First-principles data

Q: What does B2GP-PLYP-D3(BJ)//ωB97X-D3(BJ) give for the gas-phase dissociative ionization e⁻ + Se(OH)(OMe) → Se(OMe)⁺ + OH + 2 e⁻ (remark: not checked against measurements)?
A: The Eth (thermochemical, 0 K) is 11.45 eV.

Task: estimate the PBE0-D3(BJ)//ωB97X-D3(BJ) result for electron-impact ion-pair formation from gas-phase GeCl3(NiPr2) giving GeCl2(NiPr2)⁺ and Cl⁻ (remark: not checked against measurements).
Answer: Eth (thermochemical, 0 K) 7.27 eV

Q: What does r2SCAN-D4//ωB97X-D3(BJ) give for the gas-phase dissociative ionization e⁻ + Mo(EtCp)(NO) → Mo(EtCp) + NO⁺ + 2 e⁻ (remark: not checked against measurements; a ground state's spin is unsure)?
A: The Eth (thermochemical, 0 K) is 13.44 eV.

Q: What does ωB97M-V//ωB97X-D3(BJ) give for the dissociative attachment process e + CF3CH=CHF → H⁻ + CF3CCHF in the gas phase (parent molecule: (E)-1,3,3,3-tetrafluoropropene) (remark: not checked against measurements)?
A: The Eth (thermochemical, 0 K) is 4.25 eV.

Task: estimate the B2GP-PLYP-D3(BJ)//ωB97X-D3(BJ) result for the gas-phase dissociative electron attachment e⁻ + NbCl5(CO) → NbCl5⁻ + CO (remark: not checked against measurements).
Answer: Eth (thermochemical, 0 K) -2.69 eV

Q: What does B2GP-PLYP-D3(BJ)//ωB97X-D3(BJ) give for the gas-phase dissociative ionization e⁻ + (SiMe2O)3 → C6H17O3Si3⁺ (SMILES [CH2][Si]1(C)O[Si](C)(C)O[Si](C)(C)O1) (rearranged) + H + 2 e⁻ (parent molecule: hexamethylcyclotrisiloxane) (remark: not checked against measurements)?
A: The Eth (thermochemical, 0 K) is 10.34 eV.

Q: What does r2SCAN-D4//ωB97X-D3(BJ) give for the gas-phase dissociative ionization e⁻ + Ta(NtBu)(NEt2)3 → Ta(NtBu)(NEt2)2 + NEt2⁺ (rearranged) + 2 e⁻ (remark: not checked against measurements)?
A: The Eth (thermochemical, 0 K) is 8.97 eV.

Q: What does PBE0-D3(BJ)//ωB97X-D3(BJ) give for the gas-phase ion-pair formation e⁻ + APTES → CH3CH2OSi(O)(OCH2CH3)CH2CH2CH2NH2⁺ (rearranged) + C2H5⁻ + e⁻ (parent molecule: (3-aminopropyl)triethoxysilane) (remark: not checked against measurements)?
A: The Eth (thermochemical, 0 K) is 8.28 eV.